First-principles data

| Formula | Space group | Theory | Remark | Volume [Å³ per atom] |
|---|---|---|---|---|
| cadmium tin telluride (CdSnTe2) | P4/mmm | LDA | - | 27.8 |
| Ti-Ni-Ag-Al compound Ti4Ni5Ag3Al4 | P-43m | SevenNet-0 (machine-learned potential) | - | 14.3 |
| hafnium zirconium gold nitride (HfZr5Au2N2) | I4/mmm | HSE06 | - | 17.3 |
| lithium cerium nitride (Li2CeN2) | P-3m1 | HSE06 | - | 11.8 |
| magnesium zinc nitride (Mg3ZnN) | Pm-3m | PET-MAD-S 1.6 (machine-learned potential) | - | 15.2 |
| Ti-Nb-Ni-Cu compound TiNb3NiCu3 | Pmm2 | SevenNet-0 (machine-learned potential) | doubtful: it relaxed to a cell whose proportions differ from the given one's by over 8% | 14.8 |
| lanthanum cobalt nickel oxide (La4Co3NiO10) | P-1 | r2SCAN | - | 12.8 |
| Au-Ag-In compound AuAg4In | P-1 | r2SCAN | - | 18.0 |